Calculated properties

rev-vdW-DF2 predicts that pyridine adsorbate on a bare Ru(10-10) slab (non-dissociative adsorption, θ = 1.09 nm⁻²) has a shortest bond from adsorbate N to surface Ru of 2.10 Å.